We ran r2SCAN meta-GGA on SrIn6Ga2 (space group P4/mmm) and found that its absorption of a small sphere in water (400 to 700 nm) is 8.1 μm²/μm³ and its absorption of a small sphere in water (700 to 1350 nm) is 2.2 μm²/μm³.